* c-In2O3, Au substitutional on In, on the In site with 6 O neighbours at a mean 2.19 Å, net spin 1 μB at charge +1 and 0 μB at charge 0, in a metastable form at charge +1: HSE06 + one-dimensional multiphonon theory (remark: one charge is never the lowest (negative U); other routes probably dominate; such values missed their lab check badly, and real capture can be far faster) direct multiphonon electron capture cross-section at 300 K, charge state +1 4.8e-15 cm², direct multiphonon electron capture cross-section at 150 K, charge state +1 6.6e-15 cm², direct multiphonon electron capture cross-section at 450 K, charge state +1 3.9e-15 cm², direct multiphonon rate coefficient for electron capture at T = 300 K into the defect with initial charge q = +1 1.2e-07 cm³/s, apparent activation energy for thermally activated electron capture, from σ_n(T) near 300 K, capture at charge +1 -0.01 eV
* substitutional Al on the Ta site in amorphous Ta50C25N25, mean over sites: RPBE on r2SCAN geometries (remark: not checked against measurements; a learned potential made the glass; only 1 site gave a value; sites were chosen for an easy hop of the host's atom) E_b(solute–V_Ta), neighbouring pair, positive for attraction 0.23 eV
* ferroelectric LiTaO3 (space group R3c), Bi on Ta's site: DD-RSH-CAM (remark: this charge state isn't settled) closest bismuth–oxygen distance, charge state +2 1.98 Å, displacement of Bi from the lattice site in charge state +2 0.26 Å, closest bismuth–oxygen distance, charge state +1 2.00 Å, displacement of Bi from the lattice site in charge state +1 0.18 Å, closest bismuth–oxygen distance, charge state 0 2.02 Å, displacement of Bi from the lattice site in charge state 0 0.05 Å
* bare tetragonal SrTiO3(001), SrO-ended, ordered monolayer of the phosphonic acid C4H11O3P (R-PO(OH)2 → RPO3H* + H*, R = butyl, H* on a surface anion): r2SCAN+rVV10 on rev-vdW-DF2 geometries (remark: not checked against measurements; a small difference, which magnifies errors; at one density or more, protons moved, so the layer isn't quite the equation's product; at one density or more, includes a rearrangement of the surface) ΔE_rxn per additional molecule for a coverage change from 2.20 to 3.30 nm⁻² (exothermic if negative) -2.4 eV
* association complex formed by RhCl3 and SiH2Cl2 in the gas phase before they exchange ligands to yield RhHCl2 and SiHCl3, singlet: ωB97M-V//ωB97X-D3(BJ) (remark: not checked against measurements; a ground state's spin is unsure) relative enthalpy ΔH at 298 K (isolated reactants taken as zero) -63.2 kJ mol⁻¹
* O at the Σ19 (116)[1-10] STGB in bcc W, one solute atom per 0.62 nm²: r²SCAN (remark: not checked against measurements; the host has moments that may be an artifact) energy change on moving the solute from an interstitial site in bulk W to its most stable site on either fracture surface -5.29 eV
* alpha-GaN, Os substitutional on Ga, charge +3, spin 1, about C3v symmetry, nucleus: Ga with 4 N at 1.93 to 2.00 Å, 5.18 Å from the atom with the most spin: PBEsol on HSE06 geometries (remark: the isotropic part lacks core polarization) gallium-69 contact hyperfine constant -1.22 MHz, Ga-69 dipolar hyperfine constant A_dip (A∥ = A_iso + 2A_dip) 0.02 MHz
* HfC (space group Fm-3m), interstitial Ga: r²SCAN (remark: not checked against measurements) dissolution energy of Ga, referenced to bulk Ga 6.88 eV
* non-crystalline Ga-Zn oxide of metal composition Ga:Zn = 1:1, O atom (neighbours Ga at 1.84 Å (which has 4 O), Zn at 1.97 Å (4 O), Zn at 2.02 Å (3 O), Zn at 2.18 Å (4 O); 2.63 Å from the defect) at an O vacancy holding one H (charge 0; as H on metal; the missing O was bonded to 1 Ga and 3 Zn; nearest metals Zn at 1.7 Å, Zn at 2.0 Å, Ga at 2.2 Å, Zn at 2.7 Å and Zn at 3.0 Å): LAK on r2SCAN geometries (remark: a learned potential made the glass; it may ionize in a larger cell; this form is never the stable one in HSE06) spin-up minus spin-down s-electron count in the atomic PAW sphere 0.010 electrons, p-orbital spin population in the atom's PAW sphere 0.045 electrons
* 1L-HfSe2 on polar 1L-CuBiP2Se6, √3×√3 on 1×1 cells, rotated by 30°, the polar layer strained to fit, the polar layer's dipole away from HfSe2, which lies on its side without the Cu: HSE06 on r2SCAN+rVV10 geometries (remark: not checked against measurements) valence-band offset ΔE_v (HfSe2 minus polar layer) 0.181 eV, HfSe2 VBM vs. vacuum below the polar layer -5.771 eV, conduction band discontinuity, E_c(HfSe2) − E_c(polar layer) -0.795 eV, E_C of HfSe2 relative to E_vac on the polar-layer side of the stack -4.474 eV
* Sc-O bond breaking by H3PO4(aq) in Sc2O3 modeled as a ScF2(H2O)-OSc(OH)2(H2O) cluster, 3 further explicit waters, etchant at 1 mol/L, a path on which the metal first binds the new group: ωB97M-V/C-PCM//B3LYP-D4 (remark: this method missed its lab check; the change with temperature is unreliable; the metal has fewer neighbors than in many solids, so may react far more easily than its film; the metal may hold too few waters; ωB97M-V's barriers on metals are below measured ones; forms with a further bridge, which can be much lower, were left out) lg(k/s⁻¹) per bond from Eyring theory at 80 °C and c(etchant) = 1 mol/L 5.4, lg(k/s⁻¹) per bond from Eyring theory at 160 °C and c(etchant) = 1 mol/L 6.6
* In-Ga-Zn oxide (amorphous, 5:1:3 metal atomic ratio), Zn atom (neighbours O at 1.92, 1.95 and 1.98 Å; H at 1.77 Å; nearest metal In at 2.98 Å; 1.76 Å from the defect) at an O vacancy holding one H (charge -1; as H on metal; the missing O was bonded to 4 In; nearest metals In at 1.7 Å, In at 1.8 Å, In at 2.2 Å, In at 2.4 Å and Zn at 3.2 Å): LAK on r2SCAN geometries (remark: such values missed their lab check; a learned potential made the glass; it may ionize in a larger cell; metals trap two of the electrons, and in HSE06 such forms are almost never as stable as charge +1) ⁶⁷Zn NQCC (C_Q) 19.1 MHz, asymmetry parameter η of the electric field gradient tensor 0.06
* fivefold site of GaF3(01-12), ligand transfer F* + AlH(CH3)2 → H* + AlF(CH3)2, which hands H to a top Ga atom (originally bonded to 5 F), 2.01 nm² cell: r2SCAN+rVV10 (remark: the saddle covers only a later part of the step; the saddle may be that of another motion) interatomic H-Ga distance in the activated complex (bond made by the reaction) 1.53 Å, interatomic Al-F distance in the activated complex (bond made by the reaction) 2.62 Å, r(Al-H) at the TS, bond broken 3.29 Å, r(F-Ga) at the TS, bond broken 2.03 Å, lower bound on the magnitude of the transition-state imaginary frequency 53 cm^-1
* initially bare Si(100), with buckled dimers (p(2×2)), after adsorbing 6.8 I per nm², reaction 1/2 I2(g) → I(surface), 1.18 nm² cell: r2SCAN+rVV10 (remark: this method missed its lab check on metals) mean ΔE_rxn from zero up to this coverage -1.93 eV, mean energy of reaction for raising the coverage from 5.1 per nm² to this value -1.76 eV
* non-crystalline Ga-Zn oxide of metal composition Ga:Zn = 1:2, Zn atom (bonded to 4 O; 2.73 Å from the defect) at an O vacancy holding one H (charge -1; as H on metal; the missing O was bonded to 4 Zn; nearest metals Zn at 1.8 Å, Zn at 1.8 Å, Zn at 2.0 Å, Zn at 2.2 Å and Ga at 3.1 Å): HSE06 on r2SCAN geometries (remark: such values missed their lab check; a learned potential made the glass; it may ionize in a larger cell; metals trap two of the electrons, and in HSE06 such forms are almost never as stable as charge +1) ⁶⁷Zn NQCC (C_Q) 15.7 MHz
* a shorted capacitor of wurtzite Al0.75Y0.25N (0001) between Hf(0001) electrodes, 8 cation planes thick, ordered alloy with zigzag chains of the rarer cation, hcp Hf strained to fit the film, single domain, at the interface that the polarization points away from: r2SCAN+rVV10 (remark: not checked against measurements; the electrode is strained by up to 5.0%; an interface reacted) d_int (last cation plane of the film to first plane of the electrode) 2.31 Å, rumpling of the electrode's first atomic plane 0.14 Å, net Bader charge on the half of the electrode adjacent to the interface 16.49 e/nm², Bader atomic charge averaged over the film's outermost N atoms -2.09 e, largest outward offset of the film's N from its terminal cation layer 3.57 Å
* 4H-SiC, F substitutional on C paired with a C-on-Si antisite defect, on the hexagonal site of Si and the quasi-cubic site of C, net spin 1 μB at charge 0 and 0 μB at charge -1: HISS (remark: such values missed their lab check) vertical photoionisation energy for electron release from charge state -1 1.13 eV, vertical optical emission energy, defect to valence band, charge -1 before capture 2.55 eV
* monoclinic ZrO2 (space group P2_1/c), Co substitutional on Zr, charge +1, spin 2, about C1 symmetry, nucleus: O with 1 Co at 1.94 Å and 3 Zr at 2.23 to 2.35 Å, 1.94 Å from the atom with the most spin: DD-PBE0 on HSE06 geometries (remark: a lower, rearranged state exists; the ground state is unsure) Fermi contact hyperfine coupling a_iso of ¹⁷O -3.67 MHz, ¹⁷O dipolar hyperfine coupling T (A∥ = a_iso + 2T) 1.50 MHz, ¹⁷O C_Q -4.68 MHz, atomic spin population (Voronoi partitioning) 0.033 electrons
* WC (space group P-6m2), Pt diffusion by exchange with a vacancy, on W's site, paired with a vacancy of W: r²SCAN (remark: not checked against measurements; activation energies built on it missed their lab check) migration barrier within the (001) plane 4.09 eV, upper bound on the migration barrier for three-dimensional diffusion 4.54 eV, peak energy of the highest impurity–vacancy exchange step, measured from the most strongly bound impurity–vacancy pair 3.64 eV
* α-cristobalite SiO2(101) surface with 4.9 single silanol groups per nm², Zr atom (in a molecule with no bond to the surface; bonded to 4 N) of intact adsorbed Zr(NMe2)4, coverage 0.61 per nm²: r2SCAN on r2SCAN+rVV10 geometries (remark: at best metastable, as a reacted form is lower) Bader atomic charge q(Zr) in the electronic ground state 2.33 e, final-state partial charge on Zr from Bader analysis, including the charge of the core hole 2.22 e, gain in QTAIM electron population of the adsorbate due to the core hole (exaggerates the charge transfer) 0.08
* vacant O site in amorphous In–Ga oxide (In:Ga = 1:2), 180-atom sample no. 4: DD-PBE0 (remark: a learned potential made the glass; not checked against measurements) E_CBM − ε(+2/0), each charge state in its own ground-state site 0.16 eV
* gaseous BMe3(SMe2), name: (dimethyl sulfide)trimethylboron: binary-encounter-Bethe (BEB) theory on G0W0 levels//ωB97X-D3(BJ) (remark: not checked against measurements) total ionisation cross section σ_ion for 10 eV electrons 0.0392 Å², total ionisation cross section σ_ion for 12 eV electrons 0.913 Å², total ionisation cross section σ_ion for 15 eV electrons 3.36 Å², total ionisation cross section σ_ion for 20 eV electrons 8.74 Å², total ionisation cross section σ_ion for 30 eV electrons 16.3 Å², total ionisation cross section σ_ion for 50 eV electrons 21.9 Å²
* reaction Al(EtCp)(CH3)2* → Al(EtCp)(CH3)* + CH3* on Al/Ru-terminated RuAl(110): r2SCAN+rVV10//rev-vdW-DF2 (remark: the same calculation in rev-vdW-DF2 missed its lab check; the slab's lower magnetic state isn't used) transition-state energy referenced to the vapor-phase reactant -3.45 eV
* In-Ga-Zn oxide (amorphous, 3:1:1 metal atomic ratio), In atom (bonded to 6 O at 2.10 to 2.31 Å), defect-free, quenched sample 8: HSE06 on r2SCAN geometries (remark: such values missed their lab check, which had only other elements; a learned potential made the glass) ¹¹⁵In NQCC (C_Q) -256 MHz